Computed values

crystal, method, remark, result
Ag(001) on Pb-ended PbTiO3(100) (tetragonal perovskite structure), r2SCAN+rVV10 with HSE06 band edges, -, n-SBH 1.35 eV
interface between Zn(0001) and Si₂N₂O(110), r2SCAN+rVV10 with HSE06 band edges, -, n-SBH 4.01 eV
Fm3̄m Li₂Te(111) with a P6₃/mmc Hf(0001) overlayer, r2SCAN+rVV10 with HSE06 band edges, this method failed a lab check: a barrier's change between two metals on one substrate, n-SBH 0.59 eV; p-SBH 2.33 eV
Pnma GeS(100) with a Pmmn CuTe(001) overlayer, r2SCAN+rVV10 with HSE06 band edges, this method failed a lab check: a barrier's change between two metals on one substrate, n-SBH 1.26 eV; p-SBH 0.43 eV
4H-SiC channel with an a-Sc₀.₆Zr₀.₄O₁.₇ dielectric, r2SCAN with hybrid band edges, a learned potential made the glass; this method failed a lab check: barrier for electrons, conduction-band edge of Sc₀.₆Zr₀.₄O₁.₇ above that of 4H-SiC 0.311 eV
R3̄m KDyS₂(0001) with a Fddd TiSi₂(001) overlayer, r2SCAN+rVV10 with HSE06 band edges, this method failed a lab check: a barrier's change between two metals on one substrate; 4f levels left out, n-SBH 2.87 eV; p-SBH 0.29 eV
interface between Rh(111) and polar orthorhombic hafnia-structured HfO₂(110), r2SCAN+rVV10 with HSE06 band edges, -, n-SBH 3.24 eV
P2₁/c As₂S₃(010) with a P6̄m2 MoP(101̄1) overlayer, r2SCAN+rVV10 with HSE06 band edges, this method failed a lab check: a barrier's change between two metals on one substrate, n-SBH 1.39 eV; p-SBH 1.32 eV